First-principles data

r2SCAN meta-GGA gives cubic TaCrMnGa in F-43m a tantalum site moment of -0.40 μB, a chromium site moment of 2.46 μB, a manganese site moment of 1.00 μB and a gallium site moment of -0.05 μB.